YSc2In2N5 (Imm2) | LDA | average electron effective mass: 0.27 m_e
MgZnSiGeO₆ (R3), under uniaxial strain of -0.5% in the [0001] direction | RPBE | average electron effective mass: 0.33 m_e
PbCdSeTe (P3m1) | WC | average electron effective mass: 0.33 m_e
Sn₃GeO₈ (Cmmm) | WC | average electron effective mass: 0.16 m_e
TiMoN₂O₂ (C2/m), (010)-plane biaxial strain: -0.5% | PBE | average electron effective mass: 0.99 m_e
Cs₆O₂BrI (P4/mmm) | r2SCAN | average electron effective mass: 0.37 m_e
In₂Si₂O₇ (C2/m) | PBE | average electron effective mass: 0.35 m_e
Li₈PtO₆ (R3̄), P = 2.5 GPa | r2SCAN | average electron effective mass: 3.11 m_e
Ga₅AlN₆ (R3), under uniaxial strain of -0.5% in the [0001] direction | PBEsol | average electron effective mass: 0.20 m_e
Ge₂SbAsS₅ (P3m1) | LDA | average electron effective mass: 0.43 m_e
NaBaZrBiO6 (F-43m), +2.4% biaxial strain in the (001) plane | LDA | average electron effective mass: 0.33 m_e
Cd2Zn3S5 (R3m), -2% biaxial strain in the (11-20) plane | PBEsol | average electron effective mass: 0.15 m_e
SrCa₂Zr₂Nb₂O₁₂ (R3̄m) | PBEsol | average electron effective mass: 0.54 m_e
K₃TaNb₂O₉ (P4/mmm), +3.38% [001]/[110] shear strain | PBEsol | average electron effective mass: 0.39 m_e
ScIn₃N₄ (Cm), under biaxial strain of +2.4% in the (001) plane, other dimensions fixed | PBE | average electron effective mass: 0.11 m_e
cubic perovskite PbTiO₃ | GLLB-SC (remark: doubtful) | average electron effective mass: 0.87 m_e